Q: What does r²SCAN+rVV10 give for H-covered GaAs(110) at a coverage of 5.9 H atoms/nm², starting from the clean surface (surface unit cell of 1.35 nm²) (remark: from a provisional projection)?
A: The mean H-Ga ICOHP for added hydrogen bonded to 1 Ga is -5.88 eV and the ICOBI_avg (H–Ga) for added H with 1 H–Ga bonds is 0.91.